DFT results

Compound; Space group; Method; Result
RbK2UTe4; P2/m; r²SCAN+rVV10; "me* along b 1.2 m_e; me* (5° from [101]) 45 m_e"
Rb2TiSe3; Cmcm, orthorhombic; r²SCAN+rVV10; "electron effective mass along [001] 0.33 m_e; a-axis electron effective mass 15 m_e; me* along b 25 m_e"
C11H13N5; C2/c, monoclinic; r²SCAN+rVV10; "me* (28° from [10−1]) 1.4 m_e; me* along b 1.9 m_e; me* (19° from [101]) 2.9 m_e"
KTl2GaI4; P2/m, monoclinic; r²SCAN+rVV10; "[101]-direction electron mass 0.24 m_e; me* along b 0.28 m_e; me* (2° from [10−1]) 0.78 m_e"